Simulation summary

1. Na2MgPt2O6 (space group C2/m): DFT-r2SCAN mean electron mass 1.80 m_e
2. TlCoCl3 (space group P63/mmc): r2SCAN+U mean spins with what they induce (Co) 3 μB
3. C6H4Cl2CuN2S (space group #11): r2SCAN+rVV10 mean electron mass 41.00 m_e
4. Hf2TiIr2In3 (space group #38): DFT-r2SCAN colour CIELAB (L*) 80, colour CIELAB (a*) 1, colour CIELAB (b*) 2, colour CIELAB (C*) 3
5. Ca2Ru2BP2 (space group #12): DFT-r2SCAN quadrupole coupling size (Ru) 51.8 MHz, highest NQR line (Ru) 15.5 MHz, field gradient Vzz (B) -2.03 ×10²¹ V/m², field gradient's asymmetry (B) 0.29, quadrupole coupling size (B) 1.99 MHz, highest NQR line (B) 1.01 MHz
6. Rb3Mn2SnF9 (space group #164): r2SCAN+U field gradient Vzz (Mn) 0.30 ×10²¹ V/m², field gradient's asymmetry (Mn) 0.00, quadrupole coupling size (Mn) 2.36 MHz, highest NQR line (Mn) 0.707 MHz, field gradient Vzz (Sn) -1.35 ×10²¹ V/m², field gradient's asymmetry (Sn) 0.00
7. BaMg10Au2 (space group #69): DFT-r2SCAN mean Bader basin volume (Ba) 30.0 Å³, mean Bader basin volume (Mg) 16.2 Å³, mean Bader basin volume (Au) 44.8 Å³
8. C18H14N8 (space group #2): r2SCAN+rVV10 electron mass (at 5° from a) 1.8 m_e, electron mass (at 5° from b) 13 m_e